First-principles data

1. CsLiS (space group P63/mmc, hexagonal), (11-20) facet, thickness t = 6.4 Å: DFT-r2SCAN CBM depth below vacuum 1.42 eV
2. ordered Si0.5Ge0.5O2 (space group Pnc2, orthorhombic): DFT-PBE theoretical max. energy gap near E_F 2.933 eV, theoretical energy separation between the highest filled and lowest empty states 2.933 eV
3. ordered Ga0.6Al0.4As (space group Cm, monoclinic): DFT (LDA) atomic volume 22.3 Å³ per atom
4. ordered Ga0.2Al0.8Sb (space group Imm2, orthorhombic), (1 0 0) facet, thickness t = 8.7 Å: DFT-PBEsol CBM depth below vacuum 4.19 eV